Simulation summary

At the r2SCAN ΔSCF on r2SCAN+rVV10 geometries level, a Cl atom (in ClH2Si; bonded to Si) of reacted SiH2Cl2 (split into ClH2Si (on Si) and Cl (on Si)) on clean Si(100)-p(2×2) with buckled dimers (coverage 0.85 per nm²) (remark: its lab check passed, but had no case like this; other products may be lower) shows a Cl 2p3/2 binding energy (referenced to the vacuum level of the adsorbate-free surface, calibrated to one measured line) of 204.64 eV. At the HSE06 ΔSCF on r2SCAN+rVV10 geometries level, a Cl atom (bonded to Si) of intact adsorbed SiH2Cl2 on a-Al2O3 (7.2 F/nm²) (coverage 0.90 per nm²) (remark: its lab check passed, but had no case like this; one small patch, and a learned potential made the glass; the surface is metastable, as it has a lower form) shows a Cl 2p3/2 binding energy (referenced to the vacuum level of the adsorbate-free surface, calibrated to one measured line) of 206.57 eV. At the r2SCAN ΔSCF on r2SCAN+rVV10 geometries level, a Cl atom (bonded to 3 Ru of the surface) of the adsorbed product of the step TaCl5 → TaCl4* + Cl* on bare Ru(0001) surface (coverage 0.99 per nm²) (remark: its lab check passed, but had no case like this; the product may have lower forms) shows a Cl 2p3/2 BE (vs. EF, one-point calibration to experiment) of 198.83 eV. At the PBEsol ΔSCF on r2SCAN+rVV10 geometries level, a Cl atom (in ClW; bonded to W) of reacted WCl5 (split into ClW (on Mo) and 4 × Cl (on Mo)) on bare Mo(110) surface (coverage 0.89 per nm²) (remark: its lab check passed, but had no case like this; other products may be lower; a charge-transfer final state, so the main line may lie higher) shows a Cl 2p3/2 BE (vs. EF, one-point calibration to experiment) of 198.40 eV. According to HSE06 ΔSCF on r2SCAN+rVV10 geometries, a Cl atom (in CH3AlCl; bonded to Al) of reacted AlMe2Cl (split into CH3AlCl (on O) and CH3 (on Si)) on amorphous SiO2 with 4.1 F per nm² (coverage 0.69 per nm²) (remark: its lab check passed, but had no case like this; one small patch, and a learned potential made the glass; the surface is metastable, as it has a lower form; other products may be lower) has a Cl 2p3/2 binding energy (referenced to the vacuum level of the adsorbate-free surface, calibrated to one measured line) of 204.87 eV. According to HSE06 ΔSCF on r2SCAN+rVV10 geometries, a Cl atom (bonded to Mo; one of 2 alike) of intact adsorbed MoOCl4 on hydroxylated (-111) face of monoclinic-phase HfO2 bearing 2.3 terminal and 2.3 bridging OH groups per square nanometer (coverage 0.76 per nm²) (remark: its lab check passed, but had no case like this; partly dissociated, with a bond stretched by over 18%; a bond of the surface opens; less sure, as electrons probably drifted into a level that the hole pulls down) has a Cl 2p3/2 binding energy (referenced to the vacuum level of the adsorbate-free surface, calibrated to one measured line) of 203.72 eV.